Computed values

compound; symmetry; case; functional; result
W2B; I4/mcm; (101) surface; RPBE; surface energy 3.11 J m⁻²
InRuO₄; P2₁/c, #14; -; HSE06; "calculated lowest direct bandgap 1.90 eV; calculated band gap with SOC 1.76 eV"
FeCr(PO₄)₂; P2₁/m, #11; -; r2SCAN+U; average volume per atom 11.1 A^3/atom
Os₃Pt; I4/mmm, #139; -; r²SCAN; "ρ 22.26 g/cc; E_compound − E_competing phases 206 meV atom⁻¹; atomisation energy per atom 7.30 eV/atom; electronic density of states at the Fermi level N(E_F) 0.86 per eV per atom"